First-principles data

Formula, Space group, System, Method, Remark, Isotropic ¹³C hyperfine coupling constant [MHz], ¹³C anisotropic hyperfine parameter b (A∥ = a + 2b) [MHz], Spin density integrated over the atom's Voronoi cell [electrons], s-projected spin magnetization within the atom's PAW sphere [electrons], p-orbital spin population in the atom's PAW sphere [electrons]
4H-SiC, P63mc, "H(i)–O(i) center, 4H polytype, charge 0, spin 1/2, about C1 symmetry, nucleus: C with 4 Si at 1.83 to 1.87 Å, 1.83 Å from the atom with the most spin", HSE06, this charge is never the stable one, 34.7, 0.61, 0.027, 0.004, -0.001